{"compound": "Bi3LiO8", "space_group": "No. 12", "method": "SevenNet-0 (machine-learned potential)", "lowest optical phonon at the zone centre (negative if imaginary) [cm⁻¹]": -99.71}